Computed values

PET-OMAD-S (machine-learned potential) run on L12 NbZn3 (Pm-3m) finished: formation enthalpy = -0.18 eV/atom
DFT (PBEsol) run on CrFePtNi (Pmm2), -0.75% biaxial strain in the (100) plane finished: average DOS within approximately ±0.4 eV of the Fermi level = 0.950 states/eV per atom, highest spin moment of any atom = 2.414 Bohr magnetons, ΔE vs. the undeformed cell = 2.097 meV atom⁻¹, mean biaxial stress (tension positive) = -3.699 GPa
DFT (PBEsol) run on TiMoAl6 (P4/mmm), -2.4% biaxial strain in the (001) plane finished: average DOS within approximately ±0.2 eV of the Fermi level = 0.311 states/eV per atom, ΔE vs. the undeformed cell = 18.45 meV atom⁻¹, mean biaxial stress (tension positive) = -8.395 GPa
WC run on ZrN (P-6m2) finished: stiffness matrix element C13 = 90.23 GPa, stiffness matrix element C33 = 649.0 GPa, stiffness matrix element C44 = 80.08 GPa